Simulation summary

With r2SCAN+rVV10 with HSE06 band edges, we obtain for the Mg_In defect in AgCd2InS4 (I-42m, #121) a transition level above valence band (0/-1) of 0.10 eV and a transition level below conduction band (0/-1) of 1.66 eV.
With r2SCAN+rVV10 with HSE06 band edges, we obtain for interstitial Se in K2AgAs3Se6 (P21/c) (remark: further charges may be stable) a unpaired electrons (charge +2) of 0.00, a unpaired electrons (charge +1) of 1, a unpaired electrons (charge 0) of 0.00 and a unpaired electrons (charge -2) of 0.00.